* tetragonal SbGaN2 in P-4m2: SCAN N(E) within ~0.2 eV of E_F 0.321 states/eV per atom, average v_F 4.122 10⁵ m/s